At the GGA-PBEsol level, cubic Hf1 K1 La1 Nb1 O6 (F4̄3m, #216) (P = 2.5 GPa) shows a ρ of 6.905 g/cm3 and a mean nearest-neighbor separation of 2.163 Å.

According to GGA-PBEsol, SnZrTi2O8 (P-4m2) has a ρ of 5.731 g/cm3, a mean nearest-neighbor separation of 1.974 Å, an a of 3.470 Å, a cell parameter along the c axis of 10.44 Å and a mean distance d_avg of the 4 nearest atoms from the Sn site of 2.008 Å.

According to GGA-PBE, spinel ZnIn2O4 (Fd-3m) (+1% biaxial strain in the (001) plane) has a ρ of 6.367 g/cm3, a mean nearest-neighbor separation of 2.105 Å, a minimum distance from O to its nearest neighbors of 2.066 Å, a d_max from O to its first coordination shell of 2.221 Å and an ε_⊥ (normal to the (001) plane) of -1.079 %.

According to r²SCAN, WSe3 (P6/mmm) has a ρ of 5.429 g/cm3, a mean nearest-neighbor separation of 2.463 Å, an a of 9.543 Å, a cell parameter along the c axis of 4.895 Å and a minimum W–neighbor distance d_min of 2.447 Å.

At the DFT-LDA level, tetragonal Al1 Ca2 O6 Ta1 (I4/m, #87) shows a ρ of 5.917 g/cm3, a mean nearest-neighbor separation of 1.991 Å, an a of 5.303 Å, a cell parameter along the c axis of 7.667 Å and a mean distance d_avg of the 6 nearest atoms from the Al site of 1.880 Å.

At the GGA-PBEsol level, cubic sodium hydride (Fm3̄m, #225) ((001) plane strained biaxially by +1%) shows a ρ of 1.425 g/cm3, a mean nearest-neighbor separation of 2.385 Å, a minimum distance from H to its nearest neighbors of 2.385 Å, a d_max from H to its first coordination shell of 2.421 Å and an ε_⊥ (normal to the (001) plane) of -0.520 %. Experiment gives unstrained NaH (rock-salt, Fm-3m) a density of 1.36 g/cm³.

According to GGA-PBE, MgCdSe2 (P3m1) has a ρ of 4.315 g/cm3, a mean nearest-neighbor separation of 2.622 Å, an a of 4.321 Å, a cell parameter along the c axis of 7.012 Å and a mean distance d_avg of the 4 nearest atoms from the Se site of 2.642 Å.

According to rev-vdW-DF2, trigonal C3 Ge1 Pb4 (P3m1, #156) has a ρ of 8.860 g/cm3, a mean nearest-neighbor separation of 2.374 Å, an a of 3.887 Å, a cell parameter along the c axis of 13.43 Å and a mean first-shell distance at the Pb site of 2.348 Å.

At the GGA-PBEsol level, tetragonal zirconium orthosilicate (P4̄m2, #115) (P = 5 GPa) shows a ρ of 5.217 g/cm3. Experimentally, ZrSiO4 (zircon, I41/amd) at ambient pressure has a density of 4.669 g/cm³ (at STP).

According to GGA-PBEsol, hexagonal B3 Bi3 N8 (P6̄, #174) has a ρ of 7.949 g/cm3, a mean nearest-neighbor separation of 1.734 Å, an a of 7.751 Å, a cell parameter along the c axis of 3.097 Å and a mean distance d_avg of the 4 nearest atoms from the Bi site of 2.159 Å.

At the GGA-PBEsol level, orthorhombic Nb1 P3 Ta2 (Amm2, #38) shows a ρ of 9.773 g/cm3, a mean nearest-neighbor separation of 2.519 Å, an a of 3.317 Å, a length of lattice vector b of 3.285 Å, a cell parameter along the c axis of 17.08 Å and a mean distance d_avg of the 6 nearest atoms from the P site of 2.520 Å.

At the GGA-PBE level, Cr3Si-type Nb₃Rh (+1.5% uniaxial strain parallel to [110]) shows a ρ of 9.179 g/cm3, a mean nearest-neighbor separation of 2.655 Å, a minimum distance from Nb to its nearest neighbors of 2.574 Å, a d_max from Nb to its first coordination shell of 3.190 Å and a mean transverse normal strain of -0.493 %.

At the GGA-PBEsol level, rhombohedral silver chromium diselenide (R3m, #160) ((0001)-layered antiferromagnetic order) shows a ρ of 6.524 g/cm3 and a mean nearest-neighbor separation of 2.505 Å.

At the GGA-PBEsol level, trigonal Ba3 O9 Sn2 Zr1 (P3̄m1, #164) shows a ρ of 6.902 g/cm3, a mean nearest-neighbor separation of 2.234 Å, an a of 5.854 Å, a cell parameter along the c axis of 7.172 Å and a mean distance d_avg of the 6 nearest atoms from the Sn site of 2.066 Å.

At the GGA-PBEsol level, Pb2HfTiO6 (Fm-3m) (-0.75% biaxial strain in the (001) plane) shows a ρ of 9.546 g/cm3, a mean nearest-neighbor separation of 2.130 Å, a minimum distance from Ti to its nearest neighbors of 1.936 Å, a d_max from Ti to its first coordination shell of 1.966 Å and an ε_⊥ (normal to the (001) plane) of 0.518 %.

At the GGA-PBEsol level, AuCo3In4 (P3m1) shows a ρ of 9.869 g/cm3, a mean nearest-neighbor separation of 2.588 Å, an a of 3.144 Å, a cell parameter along the c axis of 16.37 Å and a mean distance d_avg of the 6 nearest atoms from the Co site of 2.530 Å.